HgZn3S2Se2 (Pm, #6), +3% uniaxial strain along [100]
functional: SOGGA
total energy per atom referenced to zero strain: 5.961 meV/atom
axial stress under uniaxial loading (tensile positive): 2.990 GPa